Simulation summary

Pd4Pt2Ge3 in Amm2, #38 was studied in BEEF-vdW (remark: doubtful: the cell and its end members may not have kept one structure), where its Pt2Ge–Pd2Ge mixing energy (P-62m endmembers as reference) equals -31.97 meV per atom.